Calculated properties

At the TM level, Zr3Sc3Ru2Pt4 [I4/mmm, #139] shows a heat of formation of -0.88 eV/atom.
At the WC level, TiPb2O6 [P-31m, #162] shows a heat of formation of -1.47 eV/atom.
At the HSE level, ZrTaW2Ge2 [P4mm, #99] shows a theoretical band gap Eg of 0.00 eV.
According to HSE, LaLiO2 [P63/mmc, #194] has a heat of formation of -2.87 eV/atom.
According to GGA-PBEsol, KNaC2N2 [C2/c, #15] has a volume per atom of 18.7 Å^3/atom.
At the r²SCAN level, TiV2N [P4/nmm, #129] shows a ρ(300 K) of 40.1 uOhm cm.
According to r²SCAN, SrHfP2 [R-3m, #166] (remark: doubtful) has a ρ(300 K) of 66.8 uOhm cm.
At the GAM level, Mg3Y2O6 [R3m, #160] shows a theoretical smallest valence-to-conduction band gap at the same k-point of 2.319 eV.
At the HSE12s level, HfSnSe2Te2 [P-3m1, #164] (ε = -3.6% along [0001], all other strain components zero) shows a theoretical band gap Eg of 0.00 eV.
At the BEEF-vdW level, ZnAt2 [P-3m1, #164] shows a volume per atom of 39.6 Å^3/atom.
At the optB88-vdW level, rock-salt YN [Fm-3m] (-3% uniaxial strain along [001]) shows a lowest optical phonon frequency at Γ (imaginary shown as negative) of 133.9 cm^-1.
At the r²SCAN level, BaBi2Al2O7 [R32] shows a volume per atom of 17.7 Å^3/atom.